{"formula": "MgZn3Se4", "sg": "P3m1", "xc": "PBEsol", "static permittivity": 9.5}